## stannous selenide, point defect Ag_Sn in a sheet, 1 of 18 replaced
PBEsol results
calculated widest gap near the Fermi level: 0.681 eV
calculated gap between filled and empty levels: 0.000 eV

## NiAu2Zn, (110) film, about 8 Å thick
PBEsol results
calculated band gap: 0.00 eV

## Zr4PtZn (1 0 0) in C2/m, slab thickness = 5.4 Å
PBEsol results
surface energy: 2.16 J/m²

## rhombohedral holmium oxide fluoride
MS1 results
largest spin moment on one atom: 3.914 μB

## Sc2Pd3PtZn3 in Cm
PET-OMat-S (machine-learned potential) results
shear modulus (Hill average): 38.97 GPa
Young's modulus (Hill average): 105.5 GPa
highest zone-centre vibration of the computed cell: 241.6 cm⁻¹
energy of mixing from Sc2Pt4Zn3 and Sc2Pd4Zn3 in the C2/m structure: -7.915 meV/atom
Poisson's ratio (Hill average): 0.354
longitudinal speed of sound in a polycrystal: 4.323 km/s

## scheelite-type zirconium orthogermanate, point defect Re_Ge, 1 of 8 replaced
r²SCAN results
net spin moment of the cell: 1 μB

## Hf2VTe6 in C2/m
rVV10 results
volume: 30.6 Å³ per atom

## MgCu2SiSSe3 in Cm
PET-OMat-S+D3(BJ) (machine-learned potential) results
remark: without LO-TO splitting
highest zone-center phonon: 466 cm⁻¹

## Ca2AuGe2 (0 1 0) in C2/m, slab thickness = 8.9 Å
r2SCAN+SOC results
remark: doubtful: it includes the strain energy of another functional's geometry
surface energy: 1.09 J/m²

## NaCd2InS4 (1 0 0) in I-42m, slab thickness = 6.0 Å
HSE06 results
surface energy: 0.54 J/m²

## hexagonal tantalum heminitride in P-31m, point defect Na_Ta, 1 of 18 replaced
r2SCAN+SOC results
density of states within about 0.4 eV of the Fermi level: 0.300 states/eV per atom

## SrCaSn in F-43m
TASK results
calculated band gap: 1.30 eV

## caesium nitrite in P3121, point defect Ra_Cs, 1 of 9 replaced
r²SCAN results
substitution energy: -0.84 eV

## La2Cu2GeSn in P-6m2, point defect Ga_Ge, 1 of 4 replaced
TM results
density of states within about 0.4 eV of the Fermi level: 0.591 states/eV per atom

## SrCa2WN4 in Pmn21, point defect Ag_Sr, 1 of 4 replaced
HSE06 results
remark: doubtful: it includes the strain energy of another functional's geometry
substitution energy: 4.99 eV

## Bi2Sb2AsP3 in Cm
PBEsol results
energy of mixing from BiSbAs2 and BiSbP2 in the Pm structure: 1.472 meV/atom